At the DFT (PBEsol) level, Co substituting for Ni (next to 2 Cu and 6 Sn) in Ni<sub>2</sub>AuCuSn<sub>4</sub> (P2/m, no. 10) (1 in 8) shows a cell parameter a of 5.158 Å, a cell parameter along the b axis of 4.069 Å, a lattice parameter c of 7.001 Å, a doped-site bond distance d<sub>avg</sub>, averaged over the 8 nearest neighbours of 2.565 Å and a change in average atomic volume of -0.209 %.
In the lab, ZnO (P63mc) shows an electron affinity of 4.2 eV (approximate). According to HSE06@PBE, the (110) facet of B3 ZnO (11.3 Å film) has an electron affinity (EA) of 4.70 eV.
At the rSCAN level, a neutral Li interstitial defect in Fe<sub>2</sub>O<sub>3</sub> (R-3c, no. 167) (40-atom cell, O-rich) (remark: doubtful: it includes the strain energy of another functional's geometry) shows a formation enthalpy of 2.32 eV.
At the DFT (PBE) level, the (100) facet of PdNiSi<sub>2</sub> (Pmn2<sub>1</sub>, no. 31) (10.2 Å film) shows a D(E) averaged from about 0.2 eV below to about 0.2 eV above E<sub>F</sub> of 0.378 states/eV per atom.